Calculated properties

With PBEsol, we obtain for AlNaSiSe₄ in I-4 (on the lattice of AgAlSiSe4) a mean electron mass of 0.52 m_e.
Calculations on CdLiSeH in R-3m (on the lattice of LiZnSeH) with TASK yield a mean electron mass of 0.45 m_e.